{"compound": "Rh", "space_group": "Fm-3m, cubic", "system": "(111) cleavage through a layer of substitutional Ca on Rh sites, 4.0 Ca atoms/nm² (1 per 4 primitive surface cells), charge-neutral supercell, cleaved between atomic layers 2.19 Å apart", "method": "RPBE on rescaled r2SCAN geometries", "remark": "not checked against measurements; may be of another magnetic state", "W_sep(with Ca) − W_sep(pure) per Ca atom for rigid cleavage [eV]": -0.75, "critical stress σc for rigid cleavage, estimated at the r²SCAN peak-stress opening [GPa]": 24.3, "relative change in peak traction compared with the pure crystal, estimated at the r2SCAN peak opening [%]": -18.5}